crystal	symmetry	functional	remark	formation enthalpy [eV atom⁻¹]
Zr3S2Se4	C2/m	HSE06+D3(BJ)	doubtful: it includes the strain energy of another functional's geometry	-1.63
Hf2VSnSe8	P2/m	rVV10	not the ground state	-0.82
CoCuAl3	R3m	HSE06	doubtful: it includes the strain energy of another functional's geometry	-0.03
PdNi3B2	Fmm2	vdW-DF	doubtful: it includes the strain energy of another functional's geometry	-0.07